[binary-encounter-Bethe (BEB) theory on G0W0 levels//ωB97X-D3(BJ)] gaseous ZrCl2(OMe)2, name: dichlorodimethoxozirconium (remark: not checked against measurements): total ionisation cross section σ_ion for 100 eV electrons = 20.2 Å², total ionisation cross section σ_ion for 200 eV electrons = 16.2 Å², total ionisation cross section σ_ion for 500 eV electrons = 9.55 Å², total ionisation cross section σ_ion for 1000 eV electrons = 5.80 Å²
[binary-encounter-Bethe (BEB) theory on G0W0 levels//ωB97X-D3(BJ)] gaseous ZrF4(PH3), name: tetrafluoro(phosphine)zirconium (remark: not checked against measurements): total ionisation cross section σ_ion for 100 eV electrons = 12.8 Å², total ionisation cross section σ_ion for 200 eV electrons = 11.2 Å², total ionisation cross section σ_ion for 500 eV electrons = 7.09 Å², total ionisation cross section σ_ion for 1000 eV electrons = 4.44 Å²